Computed values

| Crystal | Space group | Method | Product of resistivity and mean free path [×10⁻¹⁶ Ω m²] | Maximum plasma energy ħω_p [eV] | Best-axis ρλ [×10⁻¹⁶ Ω m²] |
|---|---|---|---|---|---|
| Mn6AlGe | P4/mmm | r2SCAN | 18.0 | 3.23 | 15.6 |